Computed values

* monoclinic Ga₂O₃, C dopant on an O site (CO), charge -1, spin 1/2, on the O site with 3 Ga at a mean 1.87 Å, about Cs symmetry, nucleus: Ga with 4 O at 1.84 to 1.85 Å, 3.36 Å from the atom with the most spin, mean of 2 alike: HSE06 (remark: the isotropic part lacks core polarization) Fermi contact term for ⁶⁹Ga -6.59 MHz, b(⁶⁹Ga) (axial hf term, A∥ = a + 2b) 0.24 MHz